| Crystal | Symmetry | Functional | Volume per atom [A^3/atom] |
|---|---|---|---|
| TaAlBa$_{2}$O$_{6}$ | Fm$\bar{3}$m | DFT-PBEsol | 13 |
| Cd$_{5}$OS$_{4}$ | I$\bar{4}$m2 | r2SCAN+D3(BJ) | 23 |